compound, system, method, remark, decadic logarithm of the precursor uptake rate on Ru(0001) divided by that on chlorinated HfO₂ at 150 °C, decadic logarithm of the precursor uptake rate on Ru(0001) divided by that on chlorinated HfO₂ at 250 °C, decadic logarithm of the precursor uptake rate on Ru(0001) divided by that on chlorinated HfO₂ at 350 °C
"bare Ru(0001) versus chlorinated monoclinic HfO2(-111), with 2.3 terminal Cl and 6.9 bridging Cl per nm²", "initial uptake of tricarbonyl(trimethylenemethane)ruthenium with no inhibitor, precursor partial pressure 10 Pa", transition-state theory on optB88-vdW//r2SCAN+rVV10 (no better than guessing on published processes), "r2SCAN+rVV10 missed its lab check on sticking probabilities; first steps on ideal surfaces, not a film's selectivity; this approach missed its lab check on selectivity; uptake on Ru(0001) may be too high", 17.6, 14.8, 12.9